[DFT-r2SCAN] Ga2Y4O9 (No. 14): bulk modulus = 135 GPa
[DFT-r2SCAN] Ni5Sb4O15 (P-3): bulk modulus = 172 GPa
[DFT-r2SCAN] Au3Ta8C4 (No. 164): bulk modulus = 235 GPa
[r2SCAN+U] Mo2MnO4 (No. 227): bulk modulus = 156 GPa